DFT results

Sc substituting for Sn in Cu2ZnSnS4 (I-4) (1 in 4) was studied in r2SCAN, where its substitutional energy equals -3.17 eV.